Simulation summary

the aqueous cleavage of the Si-Ge bond of Si(GeH3)(OH)2-GeH3 (a cluster model of SiGe) by water (no further explicit waters, etchant at 1 mol/L, direct path with no adduct) was studied in DLPNO-CCSD(T)/CBS//B3LYP-D4 plus ωB97M-V/SMD solvation (remark: this method missed its lab check), where its Gibbs energy of the reactant complex relative to the separated reactants (25 °C) equals 6.7 kJ/mol, its Gibbs energy of the transition state relative to the separated reactants (Si-O forms, Si-Ge breaks and H transfer, 25 °C) equals 134.0 kJ/mol and its Gibbs energy of the product complex relative to the separated reactants (25 °C) equals -82.9 kJ/mol.
aqueous H2O2/F⁻ oxidation of the Si-H bond of SiH3-H (3 more explicit waters, c(etchant) = 1 mol/L, etchant preassembled, oxidation in multiple steps) was studied in ωB97M-V/SMD//B3LYP-D4 (remark: this method missed its lab check), where its Gibbs energy of the reactant complex relative to the separated reactants (25 °C) equals 19.3 kJ/mol, its Gibbs energy of the first transition state relative to the separated reactants (Si-O forms and 2 H transfers, 25 °C) equals 73.8 kJ/mol, its Gibbs energy of the intermediate relative to the separated reactants (adduct, 25 °C) equals 73.4 kJ/mol, its Gibbs energy of the second transition state relative to the separated reactants (H-O forms, Si-H breaks, O-O breaks and H transfer, 25 °C) equals 123.6 kJ/mol and its Gibbs energy of the product complex relative to the separated reactants (25 °C) equals -404.0 kJ/mol.